compound & space group & functional & result \\
\hline
ScBaSiF & No. 129 & r²SCAN & volumetric mass density 3.780 g/cc; average nearest-neighbour interatomic distance 2.697 angstrom; lattice parameter a 4.647 angstrom; unit-cell edge length c 9.332 angstrom; average distance from the Sc site to its 4 nearest neighbors 2.709 angstrom \\
HfSi$_4$C$_3$Ge$_2$ & No. 8 & r²SCAN & volumetric mass density 5.334 g/cc; average nearest-neighbour interatomic distance 2.012 angstrom; lattice parameter a 10.83 angstrom; lattice constant b 3.414 angstrom; unit-cell edge length c 8.747 angstrom; angle β between the conventional lattice vectors a and c 114.7 ° \\
Ga$_5$InSe$_6$ & No. 8 & r2SCAN+D3(BJ) & volumetric mass density 5.086 g/cc; average nearest-neighbour interatomic distance 2.457 angstrom; lattice parameter a 16.72 angstrom; lattice constant b 3.796 angstrom; unit-cell edge length c 9.887 angstrom; angle β between the conventional lattice vectors a and c 102.8 ° \\
BiIn$_2$O$_2$ & No. 69 & r²SCAN & volumetric mass density 8.173 g/cc; average nearest-neighbour interatomic distance 2.439 angstrom; mean interatomic distance between indium and its 4 nearest neighbouring atoms 2.172 angstrom \\
Nb$_4$SiGeC$_2$ & No. 187 & r²SCAN & volumetric mass density 7.282 g/cc; average nearest-neighbour interatomic distance 2.330 angstrom; lattice parameter a 3.247 angstrom; unit-cell edge length c 12.39 angstrom; average distance from the Si site to its 12 nearest neighbors 2.951 angstrom \\
Zn$_2$Ru & No. 123 & r²SCAN & volumetric mass density 7.593 g/cc; average nearest-neighbour interatomic distance 2.558 angstrom; lattice parameter a 4.382 angstrom; unit-cell edge length c 2.641 angstrom; average distance from the Zn site to its 10 nearest neighbors 2.791 angstrom \\
InSr$_2$NaI$_4$Br$_2$ & No. 1 & r²SCAN & volumetric mass density 3.836 g/cc; average nearest-neighbour interatomic distance 3.133 angstrom; lattice parameter a 8.035 angstrom; lattice constant b 8.213 angstrom; unit-cell edge length c 8.567 angstrom; mean interatomic distance between bromine and its 4 nearest neighbouring atoms 3.166 angstrom \\
Rb2KIrF6 & Fm-3m, #225 & r²SCAN & volumetric mass density 4.764 g/cc; average nearest-neighbour interatomic distance 2.294 angstrom; lattice parameter a 8.962 angstrom; average distance from the K site to its 6 nearest neighbors 2.463 angstrom \\
Cu$_2$CaSe$_2$ & No. 164 & r²SCAN & volumetric mass density 5.534 g/cc; average nearest-neighbour interatomic distance 2.573 angstrom; lattice parameter a 4.077 angstrom; unit-cell edge length c 6.778 angstrom; average distance from the Cu site to its 7 nearest neighbors 2.659 angstrom \\
SnAg$_2$CaSe$_4$ & No. 82 & GGA-PBEsol & volumetric mass density 5.010 g/cc; average nearest-neighbour interatomic distance 2.607 angstrom; lattice parameter a 6.025 angstrom; unit-cell edge length c 12.61 angstrom; average distance from the Ca site to its 4 nearest neighbors 2.816 angstrom \\
PtRuHfSc & No. 216 & r²SCAN & volumetric mass density 12.53 g/cc; average nearest-neighbour interatomic distance 2.818 angstrom; lattice parameter a 6.507 angstrom; average distance from the Pt site to its 8 nearest neighbors 2.818 angstrom \\
Ta3WV4Ge4 & I4mm & r²SCAN & volumetric mass density 11.28 g/cc; average nearest-neighbour interatomic distance 2.566 angstrom; lattice parameter a 5.061 angstrom; unit-cell edge length c 14.03 angstrom; mean interatomic distance between tantalum and its 5 nearest neighbouring atoms 2.637 angstrom; mean interatomic distance between tungsten and its 5 nearest neighbouring atoms 2.631 angstrom \\
La2Au4Zn3Cd & C222 & r²SCAN & volumetric mass density 10.61 g/cc; average nearest-neighbour interatomic distance 2.761 angstrom; lattice parameter a 5.868 angstrom; lattice constant b 12.47 angstrom; unit-cell edge length c 5.878 angstrom; mean interatomic distance between zinc and its 8 nearest neighbouring atoms 2.802 angstrom \\
NbPtGe & P21/m & GGA-PBEsol & volumetric mass density 12.59 g/cc; average nearest-neighbour interatomic distance 2.561 angstrom; lattice parameter a 4.188 angstrom; lattice constant b 3.508 angstrom; unit-cell edge length c 6.594 angstrom; angle β between the conventional lattice vectors a and c 100.9 ° \\
BeNa$_4$As$_2$ & No. 166 & r²SCAN & volumetric mass density 2.377 g/cc; average nearest-neighbour interatomic distance 2.585 angstrom; lattice parameter a 5.031 angstrom; unit-cell edge length c 23.98 angstrom; avg. 1NN shell distance (Na site) 3.512 angstrom \\
CdCa$_3$F$_8$ & No. 221 & r²SCAN & volumetric mass density 3.966 g/cc; average nearest-neighbour interatomic distance 2.354 angstrom; lattice parameter a 5.440 angstrom; mean interatomic distance between calcium and its 8 nearest neighbouring atoms 2.357 angstrom; mean interatomic distance between cadmium and its 8 nearest neighbouring atoms 2.353 angstrom \\